First-principles data

compound  space group  system  functional  remark  highest stable charge [e]  lowest stable charge [e]
HfZrO4  P21, No. 4  Be substituting for Zr, an ordered alloy  HSE06  a further charge may be stable  3  -2